Simulation summary

Mg2SiO4 (space group Fd-3m) was studied in HSEsol, where its formation enthalpy equals -2.96 eV per atom. When Mg2SiO4 (Fd-3m) is measured, the formation enthalpy is -3.1585 eV/atom (γ (spinel), 298 K, assessed from calorimetry and phase equilibria). LiAsTeO6 (space group P321) was studied in r2SCAN+rVV10, where its bulk elastic modulus equals 137 GPa. Within r2SCAN+U+rVV10, the (010) facet of NaNi<sub>2</sub>CoO<sub>6</sub> (space group Cm) (NSP calculation) is found to have a γ<sub>surf</sub> of 2.15 J/m². Within DFT (r2SCAN), pyrochlore lutetium digermanate (space group Fd-3m) is found to have a D<sub>calc</sub> of 8.47 g/cm^3, an E<sub>hull</sub> (compound itself excluded from the hull) of -47 meV atom⁻¹ and a cohesive energy (E<sub>coh</sub>) of 6.09 eV per atom.